Calculated properties

DLPNO-CCSD(T)/CBS//B3LYP-D4 plus ωB97M-V/SMD solvation gives HF attack on the Si–H bond of SiF₃-H in aqueous solution, with H₃O⁺ present (3 further explicit waters, etchant at 1 mol/L, its parts already together, associative path) (remark: this method missed its lab check) a ΔG of the reactant complex vs. separated reactants (25 °C) of 31.1 kJ mol⁻¹, a Gibbs energy of the first transition state relative to the separated reactants (Si-F forms, Si-O forms and H transfer, 25 °C) of 72.7 kJ/mol, a free energy of the adduct intermediate relative to the isolated reactants at 25 °C of 57.8 kJ mol⁻¹, a G(TS2) − G(separated reactants) for the Si–H bond-breaking and H-transfer step at 25 °C of 81.9 kJ mol⁻¹ and a ΔG_PC relative to isolated reactants (T = 25 °C) of -57.0 kJ mol⁻¹. LAK on r2SCAN geometries gives an O atom (bonded to 2 In and 1 Ga; to 3 In and 1 Ga without the defect; 2.64 Å from the defect) at an O vacancy (charge 0; the missing O was bonded to 3 In and 1 Ga; nearest metals In at 1.7 Å, In at 2.3 Å, Ga at 2.5 Å, Ga at 2.8 Å and In at 2.8 Å) in amorphous multicomponent oxide with In, Ga and Zn cations in a mole ratio of 2:3:1 (remark: such values missed their lab check; a learned potential made the glass) a ¹⁷O C_Q of 3.80 MHz. optB88-vdW on rev-vdW-DF2 geometries predicts that an ordered monolayer of the amine C8H19N (R-NH2 → RNH2*, R = octyl) on pristine Ti(0001) (4.49 molecules per nm², 1 per cell) (remark: not checked against measurements; r2SCAN+rVV10's magnetism here may be an artefact; without spin, though the layer may be magnetic) has a SAM formation energy per molecule vs the unfunctionalized surface and gas-phase precursor (negative if exothermic) of -1.97 eV. r2SCAN+rVV10 gives a ferroelectric o-phase (Pca21) Hf₀.₅Zr₀.₅O₂ (001) layer between two grounded Ti-terminated TiN (111) contacts (8 cation planes thick, ordered alloy, rock-salt TiN strained to fit the film, abrupt single-domain model, polarization counted from cubic fluorite, with Al in place of the metal of the electrode's first plane at its top interface, polarized toward the top interface, at the interface that the polarization points toward) (remark: not checked against measurements; the film became distorted at an interface; the film reconstructed here) a 2D density of Zr(film)···Al(electrode) close contacts of 8.8 per nm², a minimum Zr(film)–Al(electrode) interatomic distance d_min of 2.83 angstrom and a mean contact distance between the film's zirconium and the electrode's aluminum atoms of 3.13 angstrom. HSE predicts that a defect pair of an O vacancy and Al at the Si position in zirconium silicate in I4₁/amd (charge +2, spin 1/2, about C1 symmetry, nucleus: Al with 4 O at 1.69 to 1.85 Å, part of the defect, 2.83 Å from the atom with the most spin) (remark: the isotropic part lacks core polarization) has an isotropic ²⁷Al HFCC of -0.01 MHz and a ²⁷Al anisotropic hyperfine constant b (A∥ = a + 2b) of 0.77 MHz. RPBE + transition-state theory with a kT/h prefactor predicts that a Ge dangling bond back-bonded to three Ge atoms near the SiO₂/Ge(001) interface (0.7 Å into the Ge from interface 1, total charge 0, reaction: Ge• + NH3 → Ge-NH2 + H) (remark: one path at one site in one model; the released atom ends up bonded, not free; the bonds that change differ from those named; the end differs between HSE06 and r2SCAN; not checked against measurements) has a log10 of the backward rate constant in s⁻¹, including ZPE correction, at 125 °C of 1.8 and a log10 of the backward rate constant in s⁻¹, including ZPE correction, at 400 °C of 6.6. rev-vdW-DF2//r2SCAN+rVV10 gives the reaction O-H* + SbBr3 → O-SbBr2* + HBr (first ligand exchange) on α-cristobalite SiO₂(101) terminated by 4.9 non-geminal single silanol groups per nm² (1.63 nm² cell) (remark: not checked against measurements) an energy of adsorption before reaction, with negative values for bound states of -0.62 eV, an energy change on going from the separated reactants to the separated products of 0.40 eV, a ΔE_rxn from the separated reactants to the separated products, at the most favourable site found of 0.20 eV, a ΔE_rxn from the separated reactants to the adsorbed products, prior to desorption of -0.13 eV and an energy cost of desorbing the gaseous product from the surface of 0.53 eV. r2SCAN ΔSCF on r2SCAN+rVV10 geometries predicts that an F atom (bonded to 3 Rh of the surface) of the adsorbed product of the step WF6 → WF5* + F* on pristine Rh(111) (coverage 1.01 per nm²) (remark: its lab check passed, but had no case like this; the product may have lower forms) has an E_B(F 1s) (E_F = 0, calibrated to one experimental line) of 682.61 eV. r²SCAN gives a single interstitial Ga atom in a-Cu₅₀Zr₅₀ (relaxed from the largest voids, mean over sites) (remark: a learned potential made the glass) an atoms-in-molecules (AIM) charge on Ga in its relaxed site of -0.98 e, a Ga Bader volume at the local minimum of 19.4 Å³, a magnetic moment of Ga at rest of 0 Bohr magnetons and a nearest-neighbor distance of Ga in the relaxed structure of 2.47 angstrom. r2SCAN+rVV10 gives a bilayer of H-WSeTe (Se-W-Te from the bottom) in AbA CaC stacking (sites lettered from the bottom, anions in capitals) a van der Waals gap (distance between facing atomic planes) of 3.456 angstrom, an interlayer shear mode frequency in the rigid-layer approximation of 12.1 cm-1 and an ω_LBM (rigid layers) of 22.8 cm-1. HISS predicts that Cl interstitial in amorphous In-Ga-O (In:Ga = 3:1) (at a site where it rests at charge -1 as a chloride ion, with Cl bonded to In at 2.63 Å, In at 2.63 Å, In at 2.75 Å, In at 2.85 Å, Fermi level at the conduction band minimum, against ½Cl2) (remark: a learned potential made the glass; not checked against measurements; one site in one model; includes a lasting rearrangement of the glass) has a charged-state formation energy (q = -1) of -0.51 eV. r2SCAN+rVV10 gives the etch step (*Si)(*SiH)2Si• + CHF3(g) → (*Si)(*SiH)2SiF + CHF2(g) (the dangling bond taking F from CHF3) on Si(110), with one H on each top Si atom (1.25 nm² cell) a Si-F distance at the transition state (a bond that the reaction forms) of 2.02 Å, a fluorine–carbon separation in the transition state for the bond that breaks of 1.71 angstrom and a TS imaginary frequency (lower bound) of 693 cm-1. r2SCAN on HSE06 geometries gives a defect pair of Sr at the Hf position and F at the O position in monoclinic hafnium oxide in P2₁/c (charge 0, spin 1/2, on the O site with 3 Hf at a mean 2.08 Å, about C1 symmetry, nucleus: Sr with 1 F at 2.30 Å and 6 O at 2.31 to 2.47 Å, part of the defect, 2.37 Å from the atom with the most spin) (remark: this charge is never the stable one) a site spin magnetisation (Voronoi-cell integration) of 0.018 electrons. ωB97M-V/SMD//B3LYP-D4 predicts that the first intermediate of Si-N bond cleavage by OH⁻ in the silicon nitride cluster model Si(OH)₃-NHSiH₃ in aqueous solution (1 further explicit water, etchant at 1 mol/L, associative path; at this point: adduct) has a Wiberg bond order between the central Si and the leaving N of 0.70, an intrinsic atomic orbital partial charge on the central silicon atom of 1.83 e and a leaving-nitrogen IAO charge of -1.20 e. a collision-limit estimate on CCSD(T)//PBE0-D3(BJ) predicts that the gas-phase reaction CrBr4 → CrBr3 + Br (remark: not checked against measurements; the program warned about an electronic state) has an upper-bound log10 k(p→∞) at 200 °C, with k in s⁻¹ of -2.8, an upper-bound log10 k(p→∞) at 300 °C, with k in s⁻¹ of 0.7 and an upper-bound log10 k(p→∞) at 400 °C, with k in s⁻¹ of 3.2. LDA on PBEsol geometries gives randomly distributed Ga_W substitutional defects in tungsten in Im3̄m (12.0 per 100 lattice sites) a N(E_F) of 0.48 states/(eV atom).